B2 Ge1 O6 Sr1 [R3̄] was studied in GW (G0W0@r²SCAN), where its computed E_gap equals 7.77 eV.
Cu3 S24 Ta14 [P1] was studied in DFT (r2SCAN), where its average volume per atom equals 18.0 Å³/atom.